Calculated properties

When Mn on Ga's site next to interstitial Be in wurtzite GaN (P63mc) (charge +1, spin 5/2, about Cs symmetry) is calculated with DD-PBE0 on HSE06 geometries, the total beryllium spin population is 0.03 electrons, the total gallium spin population is 0.12 electrons, the total manganese spin population is 4.47 electrons and the total nitrogen spin population is 0.38 electrons.
We ran HSE06 hybrid DFT on a Be_Ga-Li_Ga pair in beta-Ga2O3 (q = 0, S = 1/2, 4-fold and 4-fold coordinated Ga sites with mean O–Ga distances of 1.84 and 1.84 Å, approximate C1 symmetry) and found that its total beryllium spin population is 0.00 electrons, its total gallium spin population is -0.02 electrons, its total lithium spin population is 0.00 electrons and its total oxygen spin population is 1.02 electrons.
When Be_C in diamond (C) (defect charge +1, electron spin 3/2, local symmetry close to Td) is calculated with DD-PBE0 on HSE06 geometries, the total beryllium spin population is 0.31 electrons and the total carbon spin population is 2.69 electrons.